Formula; System; Functional; Remark; Potential energy of interaction with the atoms 2 Å apart [eV]; Potential energy of interaction with the atoms 2.2 Å apart [eV]
pair of neutral Sc and Zr atoms in vacuum; lowest electronic state found, relative to the separate atoms; scalar-relativistic Hartree-Fock; not checked against measurements; 3.220; 1.710